Calculated properties

Formula, Symmetry, Case, Method, Remark, Result
gaseous Sc(CH3O)Cl2, -, -, ωB97X-D3(BJ), -, μ 3.62 D
AlN, P63mc, "hexagonal wurtzite, hydrostatic pressure held at 4 GPa, stretched along [0001], other stresses kept at their hydrostatic values, stress and strain zeroed after pressurization", r2SCAN, -, [2-1-10] lateral strain at a longitudinal tensile strain of 1% -0.2 %; [2-1-10] lateral strain at a longitudinal tensile strain of 2.5% -0.5 %; [2-1-10] lateral strain at a longitudinal tensile strain of 5% -0.8 %; [2-1-10] lateral strain at a longitudinal tensile strain of 7.5% -1.1 %; [2-1-10] lateral strain at a longitudinal tensile strain of 10% -1.3 %; [2-1-10] lateral strain at a longitudinal tensile strain of 12.5% -1.5 %
the aqueous cleavage of the Si-O bond of SiF2-O in the ring SiF2O(SiH2O)2 (a cluster model of strained SiO2) by HF2⁻, -, "3 further explicit waters, etchant at 1 mol/L, a second alternative to the lowest path found, associative path", ωB97M-V/SMD//B3LYP-D4, this method missed its lab check, Gibbs free energy barrier at 25 °C (largest rise from the reactants or any preceding minimum) 18.1 kJ mol⁻¹
amorphous SiO2 surface bearing 4.1 OH groups per nm², -, "reaction Mo(MeCp)(CO)2(NO) → Mo(MeCp)(CO)(NO)* + CO (Mo(MeCp)(CO)2(NO) = dicarbonyl(methylcyclopentadienyl)(nitrosyl)molybdenum), lateral cell area: 1.45 nm²", rev-vdW-DF2//r²SCAN+rVV10, not checked against measurements; one patch of a glass that a learned potential made; the slab has a lower form, "reaction energy from the separated reactants to the adsorbed products 0.68 eV; reaction energy including product desorption, relative to the separated reactants 0.81 eV; energy required to desorb the gaseous product 0.12 eV"
Te-doped rutile TiO2 (4 Te replacing Ti in 8 formula units), -, "one quasi-random cell, stress-free, space group P1, the ideal rutile cell's axes a ≤ b, single domain at 0 K and fixed strain", PBEsol, "the same calculation in r2SCAN+rVV10 missed its lab check; functionals give different forms of the rutile cell; the cell is polar, so this may be a frozen ferroelectric's response; undoped rutile TiO2 comes out much too soft", mean static relative permittivity 37.1; static dielectric constant ε0 in the a direction 32.6; static κ along the b axis 30.1; static permittivity parallel to the c axis 48.6
CC(CF3)O/Ir(111), -, -, rev-vdW-DF2, this method missed its lab check, "formation energy with CH4(g), H2O(g), HF(g) and H2(g) as reference species 5.14 eV"
Pnma Rh2Si(010) roughened by 0.5 monolayer of its own atoms on random lattice sites, -, "arithmetic mean, n = 2 samples, simulation cell 80 Å² in area", PBEsol + Boltzmann transport, the same calculation in r2SCAN missed its lab check on pure metals; a wider cell would probably scatter more, "degree of diffuse electron scattering, 1 - p (0 when purely specular) 0.680; one surface's contribution to (ρ − ρ0)d in a thick film, averaged over all current directions 15.44 μΩ cm nm; Δρ·d per surface, thick-film limit, I ∥ [100] 20.65 μΩ cm nm; Δρ·d per surface, thick-film limit, I ∥ [001] 10.26 μΩ cm nm"
Sr5Ti4O13 (Ruddlesden-Popper), -, "(001) film clamped to the lattice of SrMoO3, space group Cmc21", PBEsol, not checked against measurements, total-energy difference (strained minus stress-free cell) 103.5 meV per formula unit; average in-plane stress (tensile positive) 3.4 GPa; biaxial strain ε (ε > 0 for tension) 1.68 %